Computed values

Task: estimate the AM05 result for Pd substituting for Pt in PtIn6 (space group P4/mmm) (1 in 4).
Answer: N(E) within ~0.4 eV of E<sub>F</sub> 0.474 states/eV per atom

Task: estimate the HSE06 result for a neutral Pt monovacancy (V<sub>Pt</sub>) (site 1 of 4) in Ga<sub>2</sub>Pt<sub>9</sub>Y (space group P4/mmm) (24-atom cell).
Answer: N(E) within ~0.4 eV of E<sub>F</sub> 0.443 states/eV per atom